Calculated properties

We ran PBEsol on Li2AgZn (space group P4/mmm) (at 6 GPa) and found that its atomic volume is 13 Å3/atom.
When Pb2Mn3Sc (space group P-3m1, no. 164) is calculated with PBEsol (remark: not the ground state), the theoretical density is 9.626 g cm⁻³, the average nearest-neighbor distance ⟨d_NN⟩ is 2.621 Å, the cell parameter a is 4.168 Å, the cell length c is 7.155 Å, the average distance from Sc to its 11 nearest neighbors is 3.263 Å and the average distance from Mn to its 11 nearest neighbors is 2.765 Å.
Measurements on GaN (P63mc) at ambient pressure find an electronic permittivity of 5.3. Measurements on GaN (wurtzite, P63mc) at ambient pressure find a refractive index of 2.29 (at 1240 nm). We ran N12 on GaN (space group R3m, no. 160) (at 7.5 GPa) and found that its ⟨ε_∞⟩ is 5.449, its long-wavelength refractive index n_∞ averaged over polarisation directions is 2.334 and its birefringence (n_e − n_o) is 0.015.
When Zn5CdS4Te2 (space group P3m1, no. 156) is calculated with PBEsol, the atomic volume is 23 Å3/atom.
We ran HSE06 on Zn7Se4S2Te (space group Cm, no. 8) and found that its calculated bandgap energy is 1.9 eV.
We ran PET-OMAD-S (machine-learned potential) on LaTeI (space group P4/nmm, no. 129) (remark: without LO-TO splitting) and found that its ω_max(Γ) is 132 cm-1.
We ran HSE06 on Ru3As10P2 (space group P-1) and found that its formation energy from the elements is -0.4 eV/atom.
When HfRuSb (space group F-43m) is calculated with PET-MAD-S 1.6 (machine-learned potential), the atomic volume is 21 Å3/atom.